| formula | space group | functional | mean interatomic distance between zirconium and its 15 nearest neighbouring atoms [angstrom] |
|---|---|---|---|
| Co₂VZr₃ | Fmm2, No. 42 | r2SCAN | 3.061 |